Formula, Space group, Functional, Result
Sc4(SO3)(SO4)5, P1, DFT-r2SCAN, calculated smallest valence-to-conduction band separation at the same k-point 4.22 eV
TaNbMoB6, P-6m2, DFT-r2SCAN, volume per atom 9 A^3/atom
TlPb2Br5, I4/mcm, r2SCAN+rVV10, net magnetic moment μ 0.0 μB/atom
Ba1 F4 Fe1, Cmc2_1, r2SCAN+U, E_form -3.4 eV/atom